- gaseous Ni(OH)(dmamp), name: (1-dimethylamino-2-methyl-2-propoxo)(hydroxo)nickel: ωB97X-D3(BJ) Hirshfeld charge on Ni 0.36 e, sum of Hirshfeld atomic charges over the OH ligand -0.30 e, Hirshfeld charge on the 1-dimethylamino-2-methyl-2-propoxo ligand -0.05 e, Hirshfeld spin population on the Ni atom 1.64, Hirshfeld spin population on the hydroxo ligand 0.11, Hirshfeld spin population on the 1-dimethylamino-2-methyl-2-propoxo ligand 0.25